Simulation summary

BSE on r2SCAN predicts that hexagonal Al(CO3)F (P-6) has a linear dichroism of the C K edge of 27.00 Mb and a depth of the C K edge's first peak under the conduction band by the Bethe-Salpeter equation of 7.0 eV.